Computed values

MnInAlS₄ (Pnma) | PBEsol+U, on the structure from r2SCAN, of the electrons alone, at long wavelengths | refractive index 2.717 | birefringence 0.022
ScAlN₂ (Pna2₁), wavelength: 589 | HSE06 with independent particles, at 589 nm | refractive index at 589 nm, if that lies below the direct gap, on HSE06's bands 2.25 | birefringence at 589 nm, if that lies below the direct gap, on HSE06's bands 0.045
LiMn(PO₄)(OH) (P-1) | hybrid DFT (HSE06) | theoretical band gap 2.67 eV
ZnTiNb₂O₈ (C2/c) | r2SCAN+rVV10 | net moment 0.00 μB per atom